First-principles data

compound  case  theory  remark  result
bare (100) face of TiN  reaction Si2Cl6 → Si(SiCl3)Cl2* + Cl* at a full inhibitor layer of butanethiol (bound by BuSH → C4H9S* + ½ H2; 5.6 per nm²), A = 1.78 nm² per cell  rev-vdW-DF2//r²SCAN+rVV10  not checked against measurements; from a constrained structure, not a true saddle; the reference layer relaxed to a lower form  E$_{TS}$ relative to the separated reactants 3.47 eV; activation energy from the adsorbed state 3.81 eV; E$_{TS}$(inhibited) − E$_{TS}$(uninhibited), each at its best site 6.07 eV
amorphous SiO2 with 4.1 OH per nm²  reaction O-H* + CCTBA → O-Co2(CO)6(C6H10·H)* (CCTBA = dicobalt hexacarbonyl tert-butylacetylene) at a full inhibitor layer of (dimethylamino)trimethylsilane (bound by SiMe3(NMe2) + H* → SiC3H9* + C2H7N; 2.8 per nm²), 1.45 nm² cell  rev-vdW-DF2//r²SCAN+rVV10  not checked against measurements; a structure isn't fully relaxed; from a constrained structure, not a true saddle; one patch of a glass that a learned potential made; other bonds change too; the slab has a lower form  E$_{TS}$ relative to the separated reactants 3.85 eV; activation energy from the adsorbed state 4.40 eV; E$_{TS}$(inhibited) − E$_{TS}$(uninhibited), each at its best site 3.38 eV
bare Cu(111)  reaction [C4H3S]* + HfCp(NMe2)3 → NMe2* + [C4H3S]Hf(C5H5)(NMe2)2* (HfCp(NMe2)3 = (cyclopentadienyl)tris(dimethylamido)hafnium) at a full inhibitor layer of thiophene (bound by thiophene → C4H3S* + ½ H2; 4.7 per nm²), 1.48 nm² cell  optB88-vdW//r²SCAN+rVV10  not checked against measurements; a structure isn't fully relaxed; from a constrained structure, not a true saddle  E$_{TS}$ relative to the separated reactants 3.02 eV; activation energy from the adsorbed state 3.85 eV
bare W(110)  reaction HfCl4 → HfCl3* + Cl* at a full inhibitor layer of imidazole (bound by imidazole → C3H3N2* + ½ H2; 6.1 per nm²), 1.48 nm² cell  optB88-vdW//r²SCAN+rVV10  not checked against measurements; the inhibitors move aside, over an unknown barrier  E$_{TS}$ relative to the separated reactants 0.63 eV; activation energy from the adsorbed state 1.76 eV; E$_{TS}$(inhibited) − E$_{TS}$(uninhibited), each at its best site 3.08 eV; final-state energy with products adsorbed, relative to reactants at infinite separation 0.59 eV
amorphous HfO2 with 6.7 OH per nm²  reaction HfCl4 → HfCl3* + Cl* at a full inhibitor layer of 1-hexyne (bound by BuCCH + OH* → C6H9* + H2O; 5.0 per nm²), less one molecule per cell,, 1.19 nm² cell  HSE06-D3(BJ)//r²SCAN+rVV10  not checked against measurements; one patch of a glass that a learned potential made; the top may be a constrained point on the way into the layer  E$_{TS}$ relative to the separated reactants -0.37 eV; E$_{TS}$(inhibited) − E$_{TS}$(uninhibited), each at its best site 2.00 eV
clean Ru(10-10) surface  reaction Ru(EtCp)2 → C14H17Ru* + H* (by C-H scission; Ru(EtCp)2 = bis(ethylcyclopentadienyl)ruthenium), A = 0.92 nm² per cell  RPBE//r²SCAN+rVV10  r2SCAN+rVV10 missed its lab check on barriers; crowded by its periodic images; its electronic state is in doubt; r2SCAN+rVV10's magnetism here may be an artefact  E$_{TS}$ relative to the separated reactants 0.09 eV
clean Mo(110) surface  reaction MoCl5 → MoCl4* + Cl* at a full inhibitor layer of CF3C2H4SH (bound by CF3C2H4SH → C3H4SF3* + ½ H2; 5.9 per nm²), A = 1.54 nm² per cell  rev-vdW-DF2//r²SCAN+rVV10  not checked against measurements; the top may be a constrained point on the way into the layer  E$_{TS}$ relative to the separated reactants 5.38 eV